Simulation summary

Formula	System	Functional	Remark	Result
isolated neutral Ag–Te atom pair	screened-to-unscreened ratio of the internuclear potential, for the lowest state found	scalar-relativistic r2SCAN	not checked against measurements	screening function φ(0.35 Å) 0.0908; screening function φ(0.4 Å) 0.0720; screening function φ(0.45 Å) 0.0587; screening function φ(0.5 Å) 0.0486; screening function φ(0.6 Å) 0.0332; screening function φ(0.7 Å) 0.0223
isolated neutral K–Ni atom pair	screened-to-unscreened ratio of the internuclear potential, for the lowest state found	scalar-relativistic r2SCAN	not checked against measurements	screening function φ(1.8 Å) 0.000138; screening function φ(2 Å) -1.23e-05; screening function φ(2.2 Å) -0.000216
isolated neutral Sc–Y atom pair	screened-to-unscreened ratio of the internuclear potential, for the lowest state found	scalar-relativistic r2SCAN	not checked against measurements	screening function φ(1.2 Å) 0.00563; screening function φ(1.3 Å) 0.00402; screening function φ(1.4 Å) 0.00283; screening function φ(1.5 Å) 0.00195; screening function φ(1.6 Å) 0.00131; screening function φ(1.8 Å) 0.000511
isolated neutral B–Ge atom pair	screened-to-unscreened ratio of the internuclear potential, for the lowest state found	scalar-relativistic r2SCAN	not checked against measurements	screening function φ(0.8 Å) 0.0244; screening function φ(0.9 Å) 0.0175; screening function φ(1 Å) 0.0125; screening function φ(1.1 Å) 0.00868; screening function φ(1.2 Å) 0.00562; screening function φ(1.3 Å) 0.00318
isolated neutral Be–Sr atom pair	screened-to-unscreened ratio of the internuclear potential, for the lowest state found	scalar-relativistic r2SCAN	not checked against measurements	screening function φ(0.1 Å) 0.480; screening function φ(0.125 Å) 0.414; screening function φ(0.15 Å) 0.359; screening function φ(0.2 Å) 0.277; screening function φ(0.25 Å) 0.222; screening function φ(0.3 Å) 0.185
an isolated pair of neutral O and Bi atoms	lowest electronic state found, the interaction energy over the bare nuclei's repulsion	scalar-relativistic r2SCAN	not checked against measurements; lacks spin-orbit coupling, which matters here	screening function φ(0.9 Å) 0.0126; screening function φ(1 Å) 0.00874; screening function φ(1.1 Å) 0.00594; screening function φ(1.2 Å) 0.00377; screening function φ(1.3 Å) 0.00220; screening function φ(1.4 Å) 0.00110
isolated neutral Cr–Ni atom pair	screened-to-unscreened ratio of the internuclear potential, for the lowest state found	scalar-relativistic r2SCAN	not checked against measurements	screening function φ(1.2 Å) 0.00274; screening function φ(1.3 Å) 0.00170; screening function φ(1.4 Å) 0.00102; screening function φ(1.5 Å) 0.000572; screening function φ(1.6 Å) 0.000276; screening function φ(1.8 Å) -4.63e-05
an isolated pair of neutral F and Kr atoms	lowest electronic state found, the interaction energy over the bare nuclei's repulsion	scalar-relativistic r2SCAN	not checked against measurements	screening function φ(1 Å) 0.0105; screening function φ(1.1 Å) 0.00710; screening function φ(1.2 Å) 0.00488; screening function φ(1.3 Å) 0.00340; screening function φ(1.4 Å) 0.00237; screening function φ(1.5 Å) 0.00163
isolated neutral Ge–Os atom pair	screened-to-unscreened ratio of the internuclear potential, for the lowest state found	scalar-relativistic r2SCAN	not checked against measurements	screening function φ(0.8 Å) 0.0110; screening function φ(0.9 Å) 0.00751
isolated neutral Sc–Mn atom pair	screened-to-unscreened ratio of the internuclear potential, for the lowest state found	scalar-relativistic r2SCAN	not checked against measurements	screening function φ(1.1 Å) 0.00473; screening function φ(1.2 Å) 0.00295; screening function φ(1.3 Å) 0.00174; screening function φ(1.4 Å) 0.000904; screening function φ(1.5 Å) 0.000407; screening function φ(1.6 Å) 0.000148
an isolated pair of neutral Sc and Bi atoms	lowest electronic state found, the interaction energy over the bare nuclei's repulsion	scalar-relativistic r2SCAN	not checked against measurements; lacks spin-orbit coupling, which matters here	screening function φ(1.8 Å) 0.000582; screening function φ(2 Å) 0.000177; screening function φ(2.2 Å) -5.13e-05; screening function φ(2.4 Å) -0.000158
isolated neutral Zr–Sb atom pair	screened-to-unscreened ratio of the internuclear potential, for the lowest state found	scalar-relativistic r2SCAN	not checked against measurements	screening function φ(0.35 Å) 0.0968; screening function φ(0.4 Å) 0.0759; screening function φ(0.45 Å) 0.0609; screening function φ(0.5 Å) 0.0501; screening function φ(0.6 Å) 0.0348; screening function φ(0.7 Å) 0.0240
isolated neutral Si–P atom pair	screened-to-unscreened ratio of the internuclear potential, for the lowest state found	scalar-relativistic r2SCAN	not checked against measurements	screening function φ(0.125 Å) 0.441; screening function φ(0.15 Å) 0.388; screening function φ(0.2 Å) 0.302; screening function φ(0.25 Å) 0.237; screening function φ(0.3 Å) 0.191; screening function φ(0.35 Å) 0.159
isolated neutral Sb–Au atom pair	screened-to-unscreened ratio of the internuclear potential, for the lowest state found	scalar-relativistic r2SCAN	not checked against measurements	screening function φ(0.9 Å) 0.00808; screening function φ(1 Å) 0.00570; screening function φ(1.1 Å) 0.00405; screening function φ(1.2 Å) 0.00287; screening function φ(1.3 Å) 0.00199; screening function φ(1.4 Å) 0.00136
isolated neutral F–F atom pair	screened-to-unscreened ratio of the internuclear potential, for the lowest state found	scalar-relativistic r2SCAN	not checked against measurements	screening function φ(0.7 Å) 0.0339; screening function φ(0.8 Å) 0.0196; screening function φ(0.9 Å) 0.0106; screening function φ(1 Å) 0.00492; screening function φ(1.1 Å) 0.00145; screening function φ(1.2 Å) -0.000581
isolated neutral V–Nb atom pair	screened-to-unscreened ratio of the internuclear potential, for the lowest state found	scalar-relativistic r2SCAN	not checked against measurements	screening function φ(0.25 Å) 0.180; screening function φ(0.3 Å) 0.143; screening function φ(0.35 Å) 0.112; screening function φ(0.4 Å) 0.0886; screening function φ(0.45 Å) 0.0716; screening function φ(0.5 Å) 0.0584
isolated neutral Mn–Co atom pair	screened-to-unscreened ratio of the internuclear potential, for the lowest state found	scalar-relativistic r2SCAN	not checked against measurements	screening function φ(0.6 Å) 0.0348; screening function φ(0.7 Å) 0.0220
an isolated pair of neutral Cr and Mo atoms	lowest electronic state found, the interaction energy over the bare nuclei's repulsion	scalar-relativistic r2SCAN	not checked against measurements	screening function φ(0.6 Å) 0.0389; screening function φ(0.7 Å) 0.0254; screening function φ(0.8 Å) 0.0160; screening function φ(0.9 Å) 0.0102; screening function φ(1 Å) 0.00651; screening function φ(1.1 Å) 0.00409
an isolated pair of neutral P and Kr atoms	lowest electronic state found, the interaction energy over the bare nuclei's repulsion	scalar-relativistic r2SCAN	not checked against measurements	screening function φ(1.8 Å) 0.00122; screening function φ(2 Å) 0.000765; screening function φ(2.2 Å) 0.000581; screening function φ(2.4 Å) 0.000466; screening function φ(2.6 Å) 0.000282; screening function φ(2.8 Å) 0.000165
isolated neutral Na–Mg atom pair	screened-to-unscreened ratio of the internuclear potential, for the lowest state found	scalar-relativistic r2SCAN	not checked against measurements	screening function φ(0.35 Å) 0.167; screening function φ(0.4 Å) 0.136; screening function φ(0.45 Å) 0.113; screening function φ(0.5 Å) 0.0955; screening function φ(0.6 Å) 0.0739; screening function φ(0.7 Å) 0.0574
isolated neutral V–Co atom pair	screened-to-unscreened ratio of the internuclear potential, for the lowest state found	scalar-relativistic r2SCAN	not checked against measurements; r2SCAN's free V atom has a configuration that isn't the lowest in CCSD(T); r2SCAN's free Co atom has a configuration that isn't the lowest in CCSD(T)	screening function φ(1.4 Å) 0.000383; screening function φ(1.5 Å) 3.11e-05; screening function φ(1.6 Å) -0.000158; screening function φ(1.8 Å) -0.000310
isolated neutral Cl–Sc atom pair	screened-to-unscreened ratio of the internuclear potential, for the lowest state found	scalar-relativistic r2SCAN	not checked against measurements	screening function φ(0.45 Å) 0.0941; screening function φ(0.5 Å) 0.0786; screening function φ(0.6 Å) 0.0570; screening function φ(0.7 Å) 0.0428; screening function φ(0.8 Å) 0.0308; screening function φ(0.9 Å) 0.0215
isolated neutral Xe–Ta atom pair	screened-to-unscreened ratio of the internuclear potential, for the lowest state found	scalar-relativistic r2SCAN	not checked against measurements	screening function φ(0.4 Å) 0.0596; screening function φ(0.45 Å) 0.0463; screening function φ(0.5 Å) 0.0367; screening function φ(0.6 Å) 0.0242; screening function φ(0.7 Å) 0.0162; screening function φ(0.8 Å) 0.0110
isolated neutral Ni–Se atom pair	screened-to-unscreened ratio of the internuclear potential, for the lowest state found	scalar-relativistic r2SCAN	not checked against measurements	screening function φ(0.6 Å) 0.0366; screening function φ(0.7 Å) 0.0246; screening function φ(0.8 Å) 0.0166; screening function φ(0.9 Å) 0.0108; screening function φ(1 Å) 0.00706; screening function φ(1.1 Å) 0.00465
isolated neutral Br–Rb atom pair	screened-to-unscreened ratio of the internuclear potential, for the lowest state found	scalar-relativistic r2SCAN	not checked against measurements	screening function φ(1.3 Å) 0.00400; screening function φ(1.4 Å) 0.00304; screening function φ(1.5 Å) 0.00230; screening function φ(1.6 Å) 0.00175; screening function φ(1.8 Å) 0.000856; screening function φ(2 Å) 0.000268
an isolated pair of neutral Na and Ar atoms	lowest electronic state found, the interaction energy over the bare nuclei's repulsion	scalar-relativistic r2SCAN	not checked against measurements	screening function φ(1.5 Å) 0.00545; screening function φ(1.6 Å) 0.00398; screening function φ(1.8 Å) 0.00208; screening function φ(2 Å) 0.00109; screening function φ(2.2 Å) 0.000590; screening function φ(2.4 Å) 0.000338
isolated neutral Fe–As atom pair	screened-to-unscreened ratio of the internuclear potential, for the lowest state found	scalar-relativistic r2SCAN	not checked against measurements	screening function φ(0.25 Å) 0.182; screening function φ(0.3 Å) 0.142; screening function φ(0.35 Å) 0.114; screening function φ(0.4 Å) 0.0876; screening function φ(0.45 Å) 0.0684; screening function φ(0.5 Å) 0.0545
an isolated pair of neutral Mg and V atoms	lowest electronic state found, the interaction energy over the bare nuclei's repulsion	scalar-relativistic r2SCAN	not checked against measurements; r2SCAN's free V atom has a configuration that isn't the lowest in CCSD(T)	screening function φ(1.4 Å) 0.00450; screening function φ(1.5 Å) 0.00334; screening function φ(1.6 Å) 0.00249; screening function φ(1.8 Å) 0.00136; screening function φ(2 Å) 0.000697; screening function φ(2.2 Å) 0.000205
isolated neutral B–Ta atom pair	screened-to-unscreened ratio of the internuclear potential, for the lowest state found	scalar-relativistic r2SCAN	not checked against measurements; lacks spin-orbit coupling, which matters here	screening function φ(0.7 Å) 0.0247; screening function φ(0.8 Å) 0.0166; screening function φ(0.9 Å) 0.0111; screening function φ(1 Å) 0.00732; screening function φ(1.1 Å) 0.00475; screening function φ(1.2 Å) 0.00295
isolated neutral Ta–Pt atom pair	screened-to-unscreened ratio of the internuclear potential, for the lowest state found	scalar-relativistic r2SCAN	not checked against measurements; lacks spin-orbit coupling, which matters here	screening function φ(1.8 Å) -1.18e-05; screening function φ(2 Å) -0.000106
isolated neutral Cr–Tc atom pair	screened-to-unscreened ratio of the internuclear potential, for the lowest state found	scalar-relativistic r2SCAN	not checked against measurements; r2SCAN's free Tc atom has a configuration that isn't the lowest in CCSD(T)	screening function φ(1.5 Å) 0.000250; screening function φ(1.6 Å) 1.16e-05; screening function φ(1.8 Å) -0.000177
an isolated pair of neutral Mg and Cl atoms	lowest electronic state found, the interaction energy over the bare nuclei's repulsion	scalar-relativistic r2SCAN	not checked against measurements	screening function φ(0.9 Å) 0.0248; screening function φ(1 Å) 0.0191; screening function φ(1.1 Å) 0.0147; screening function φ(1.2 Å) 0.0109; screening function φ(1.3 Å) 0.00758; screening function φ(1.4 Å) 0.00482